{"compound": "orthorhombic BNH5Br", "space_group": "Cmc21, no. 36", "system": "at the lattice parameters of BNH5Cl", "method": "HSE06+BSE", "binding energy of the lowest direct exciton [eV]": 1.510, "energy of the lowest bright exciton [eV]": 5.239, "onset of strong absorption (10 per μm) [eV]": 5.653, "reflectance at 589 nm [%]": 9.168, "refractive index at 589 nm": 1.869}
{"compound": "orthorhombic ordered CuAlSe1.75S0.25", "space_group": "Imm2, no. 44", "method": "PET-MAD-S 1.6 (machine-learned potential)", "volume [Å³ per atom]": 21.1}
{"compound": "Hf6VSb2", "space_group": "P-62m", "system": "at 6 GPa", "method": "BEEF-vdW", "density of states within about 0.2 eV of the Fermi level [states/eV per atom]": 0.750}
{"compound": "rhombohedral CuGeSbSe", "space_group": "R3m, no. 160", "method": "MACE-MPA-0 (machine-learned potential)", "volume [Å³ per atom]": 25.3}
{"compound": "tetragonal Pb4V3O10", "space_group": "I4/mmm, no. 139", "method": "PBEsol", "net moment [μB per atom]": 0.04}
{"compound": "MgCoCuZn", "space_group": "Pmmm", "system": "on the lattice of MgRhCuZn", "method": "LDA", "net moment [μB per atom]": 0.00}
{"compound": "monoclinic NbW4Mo2", "space_group": "Cm, no. 8", "system": "+1.5% equibiaxial strain in (001)", "method": "r2SCAN", "volume [Å³ per atom]": 16.4}
{"compound": "bcc Nb", "system": "-3% strain along the [001] axis, no transverse cell relaxation", "method": "WC", "density of states within about 0.2 eV of the Fermi level [states/eV per atom]": 1.528, "mean Fermi velocity [10⁵ m/s]": 5.540}
{"compound": "Mn2Ga3", "space_group": "P-3m1", "system": "-3.6% biaxial strain in the (0001) plane", "method": "LDA", "net moment [μB per atom]": 0.53}
{"compound": "cubic Ti7GaN2", "space_group": "Fm-3m, no. 225", "method": "PBEsol", "volume [Å³ per atom]": 13.8}
{"compound": "trigonal TiMo3S6Te2", "space_group": "P3m1, no. 156", "system": "+1.6% equibiaxial strain in (0001)", "method": "LDA", "density of states within about 0.4 eV of the Fermi level [states/eV per atom]": 0.249}
{"compound": "hexagonal ordered Ti1.5Zr0.5BiP", "space_group": "P-6m2, no. 187", "system": "P3m1 ordered phase, 23% dissimilar pairs", "method": "PET-OMat-S (machine-learned potential)", "remark": "doubtful: a label or description may not fit the structure that was computed", "energy relative to the P3m1 order with 27% unlike pairs [meV/atom]": 1.845}
{"compound": "rhombohedral NiCr2SnO6", "space_group": "R3, no. 146", "system": "-1.5% equibiaxial strain in (11-20)", "method": "r2SCAN", "lattice constant a [Å]": 5.073, "lattice constant c [Å]": 13.55, "density [g/cm³]": 6.142, "mean distance to the nearest neighbour [Å]": 1.973, "shortest distance from Sn to its first shell of neighbours [Å]": 2.014, "longest distance from Sn to its first shell of neighbours [Å]": 2.140}
{"compound": "tetragonal CoIr5Si3", "space_group": "I-4m2, no. 119", "method": "LDA", "remark": "doubtful: it includes the strain energy of another functional's geometry", "energy of formation [eV per atom]": -0.41}
{"compound": "CaPt2ZnGa", "space_group": "P4/nmm", "method": "PET-OMat-S (machine-learned potential)", "lowest optical phonon at the zone centre (negative if imaginary) [cm⁻¹]": 43.81}
{"compound": "monoclinic MgPb3S4", "space_group": "C2/m, no. 12", "system": "+2% equibiaxial strain in (001)", "method": "r2SCAN", "hole mass (harmonic mean over directions) [m_e]": 0.276, "energy relative to the unstrained cell [meV/atom]": 5.889, "mean in-plane stress, positive in tension [GPa]": 1.912}
{"compound": "cubic YFe2", "space_group": "Fd-3m, no. 227", "method": "PET-OMat-S (machine-learned potential)", "volume [Å³ per atom]": 15.8}
{"compound": "rhombohedral CaAgTeCl", "space_group": "R-3m, no. 166", "method": "rMS-RPBEl", "remark": "doubtful: it includes the strain energy of another functional's geometry", "energy of formation [eV per atom]": -1.28}
{"compound": "tetragonal ordered GeS0.5Se0.5", "space_group": "P4/mmm, no. 123", "method": "PBEsol", "bulk modulus [GPa]": 70}
{"compound": "CoNi3Ge2Si2", "space_group": "Pm", "method": "MACE-MPA-0 (machine-learned potential)", "bulk modulus [GPa]": 155}
{"compound": "orthorhombic V5Si", "space_group": "Cmmm, no. 65", "system": "under 5 GPa", "method": "PBEsol", "density of states within about 0.2 eV of the Fermi level [states/eV per atom]": 0.937}
{"compound": "tetragonal Ba2Pt2Pd2Sb3", "space_group": "I-4m2, no. 119", "method": "rev-vdW-DF2", "density of states within about 0.2 eV of the Fermi level [states/eV per atom]": 0.421}
{"compound": "hexagonal ordered NaSe0.5S0.5", "space_group": "P63mc, no. 186", "system": "-1.6% equibiaxial strain in (10-10)", "method": "PBEsol", "volume [Å³ per atom]": 22.7}
{"compound": "hexagonal UIr3B2", "space_group": "P6/mmm, no. 191", "system": "ε_[0001] = +1.5%, uniaxial", "method": "LDA", "lowest optical phonon at the zone centre (negative if imaginary) [cm⁻¹]": 69.59}